## LaIrGe2Si [I4mm]
HSE06 hybrid DFT results
density of states within about 0.2 eV of the Fermi level: 0.250 states/eV per atom

## β-nickel diarsenide
SCAN results
density of states within about 0.2 eV of the Fermi level: 0.352 states/eV per atom

## Ba2AgCuAs2 [P-6m2]
AM05 results
density of states within about 0.2 eV of the Fermi level: 0.077 states/eV per atom

## Sn3S2Se2Te2 [P3m1], on the lattice of Pt3S2Se2Te2
rVV10 results
density of states within about 0.2 eV of the Fermi level: 0.394 states/eV per atom

## MoW3 [Immm]
r2SCAN meta-GGA results
density of states within about 0.2 eV of the Fermi level: 0.440 states/eV per atom
mean Fermi velocity: 7.604 10⁵ m/s

## W2AlC [P63/mmc], (10-10) biaxial strain, ε = -1.5%
mBEEF results
density of states within about 0.2 eV of the Fermi level: 0.538 states/eV per atom
energy relative to the unstrained cell: 8.044 meV/atom
mean in-plane stress, positive in tension: -6.823 GPa

## Mg6AlSn [Amm2]
r2SCAN meta-GGA results
density of states within about 0.2 eV of the Fermi level: 0.320 states/eV per atom

## ordered Ba0.5Sr0.5Zn [P4/mmm]
DFT (PBEsol) results
density of states within about 0.2 eV of the Fermi level: 0.630 states/eV per atom
mean Fermi velocity: 5.085 10⁵ m/s
shear modulus (Hill average): 18.73 GPa
Young's modulus (Hill average): 45.39 GPa
elastic constant C11: 46.15 GPa
elastic constant C12: 16.12 GPa

## SrAgAuGe2 [I-4m2]
optPBE-vdW results
density of states within about 0.2 eV of the Fermi level: 0.325 states/eV per atom

## SrAgP [P-6m2], in the SrPdP lattice
r2SCAN meta-GGA results
density of states within about 0.2 eV of the Fermi level: 0.297 states/eV per atom
mean Fermi velocity: 3.924 10⁵ m/s
Drude plasma energy (mean over directions): 2.625 eV
Drude plasma energy (in the basal plane): 2.932 eV
Drude plasma energy (along c): 1.865 eV
resistivity times mean free path, ρλ (mean over directions): 36.62 10⁻¹⁶ Ω m²

## HfAgGa [P-6m2], in the HfPdGa lattice
DFT (PBEsol) results
density of states within about 0.2 eV of the Fermi level: 0.551 states/eV per atom
mean Fermi velocity: 4.633 10⁵ m/s

## Hf3Te2 [I4/mmm], +1.5% uniaxial strain along [100]
r²SCAN+D3(BJ) results
density of states within about 0.2 eV of the Fermi level: 0.431 states/eV per atom
energy relative to the unstrained cell: 1.568 meV/atom
uniaxial stress, positive in tension: 1.433 GPa

## LaCu2GaGe [I4mm]
DFT (PBEsol) results
density of states within about 0.2 eV of the Fermi level: 0.376 states/eV per atom
shear modulus (Hill average): 47.46 GPa
Young's modulus (Hill average): 123.2 GPa
elastic constant C11: 181.4 GPa
elastic constant C12: 47.78 GPa
elastic constant C13: 78.56 GPa

## iron dinitride [Pnnm], in the RuN2 lattice
HSE06 hybrid DFT results
density of states within about 0.2 eV of the Fermi level: 0.274 states/eV per atom
spin polarisation near the Fermi level: 1.42 %
largest spin moment on one atom: 3.594 μB

## NbPt [Amm2], +1% uniaxial strain along [001]
DFT-LDA results
density of states within about 0.2 eV of the Fermi level: 1.080 states/eV per atom
energy relative to the unstrained cell: 1.231 meV/atom
uniaxial stress, positive in tension: 2.079 GPa

## hcp Ag [P63/mmc], +4.5% shear strain between [0001] and [11-20]
r2SCAN meta-GGA results
density of states within about 0.2 eV of the Fermi level: 0.267 states/eV per atom
mean Fermi velocity: 14.10 10⁵ m/s
energy relative to the unstrained cell: 2.416 meV/atom
shear stress: 1.119 GPa

## ZrNbAs [I4/mmm], +1.6% biaxial strain in the (001) plane, other dimensions held
DFT (PBEsol) results
density of states within about 0.2 eV of the Fermi level: 0.541 states/eV per atom
energy relative to the unstrained cell: 10.18 meV/atom
mean in-plane stress, positive in tension: 5.516 GPa

## BaFeRhP2 [I-4m2], -0.5% [001] uniaxial strain
BLYP results
density of states within about 0.2 eV of the Fermi level: 0.435 states/eV per atom

## Ni6InSb [P-6m2]
DFT (PBEsol) results
density of states within about 0.2 eV of the Fermi level: 0.683 states/eV per atom
shear modulus (Hill average): 72.54 GPa
Young's modulus (Hill average): 192.8 GPa
elastic constant C11: 293.9 GPa
elastic constant C12: 134.2 GPa
elastic constant C13: 126.1 GPa

## Sc2TiS4 [Cmmm]
r2SCAN meta-GGA results
remark: doubtful: a missing or small moment may come from starting with too little spin, or none
density of states within about 0.2 eV of the Fermi level: 0.661 states/eV per atom

## Hf2PdAl3 [R-3m]
OFR2 results
density of states within about 0.2 eV of the Fermi level: 0.823 states/eV per atom

## CuAl2-type Ta2Ni
BEEF-vdW results
density of states within about 0.2 eV of the Fermi level: 1.021 states/eV per atom

## C16 Zr2Ni [I4/mcm]
DFT (PBEsol) results
density of states within about 0.2 eV of the Fermi level: 1.035 states/eV per atom

## LaRu2GeP [I4mm]
r2SCAN meta-GGA results
density of states within about 0.2 eV of the Fermi level: 0.422 states/eV per atom
Drude plasma energy (mean over directions): 3.940 eV
Drude plasma energy (in the basal plane): 3.162 eV
Drude plasma energy (along c): 5.155 eV
resistivity times mean free path, ρλ (mean over directions): 16.59 10⁻¹⁶ Ω m²
resistivity times mean free path, ρλ (in the basal plane): 23.45 10⁻¹⁶ Ω m²

## SrCoF6 [R-3m]
DFT (PBEsol) results
density of states within about 0.2 eV of the Fermi level: 0.773 states/eV per atom
spin polarisation near the Fermi level: -99.97 %
largest spin moment on one atom: 0.734 μB

## LiNi2Sb [Fm-3m]
OFR2 results
density of states within about 0.2 eV of the Fermi level: 0.559 states/eV per atom
mean Fermi velocity: 5.590 10⁵ m/s

## rutile-type iridium oxide, -2% [100] uniaxial strain
HSE06 hybrid DFT results
density of states within about 0.2 eV of the Fermi level: 0.374 states/eV per atom
energy relative to the unstrained cell: 1.608 meV/atom
uniaxial stress, positive in tension: -2.419 GPa

## MnFe7 [Fm-3m]
r2SCAN meta-GGA results
density of states within about 0.2 eV of the Fermi level: 0.739 states/eV per atom
spin polarisation near the Fermi level: -62.96 %
largest spin moment on one atom: 3.567 μB

## TiNbPd2 [P4/mmm]
HSE06 hybrid DFT results
density of states within about 0.2 eV of the Fermi level: 0.866 states/eV per atom
mean Fermi velocity: 4.560 10⁵ m/s
shear modulus (Hill average): 47.31 GPa
Young's modulus (Hill average): 130.9 GPa
elastic constant C11: 214.0 GPa
elastic constant C12: 196.1 GPa

## VAu4 [I4/mmm], ε_biax = +3% in the (001) plane, all other strains zero
HSE06 hybrid DFT results
density of states within about 0.2 eV of the Fermi level: 0.455 states/eV per atom
energy relative to the unstrained cell: 28.58 meV/atom
mean in-plane stress, positive in tension: 8.373 GPa

## CaCd2PdPt [Cmcm], in the CaMg2PdPt lattice
HSE06 hybrid DFT results
density of states within about 0.2 eV of the Fermi level: 0.280 states/eV per atom

## Ca2Cu3Si [R-3m], in the Ca2Ir3Si lattice
DFT-LDA results
density of states within about 0.2 eV of the Fermi level: 0.392 states/eV per atom